Calculated properties

ordered Mg0.375Zn0.625O (#8), -1.5% uniaxial strain along [100] by GGA-PBEsol → hole effective mass m_h* harmonically averaged over directions 0.697 m_0, strain energy per atom 1.034 meV per atom, uniaxial stress (+ tensile, − compressive) -1.681 GPa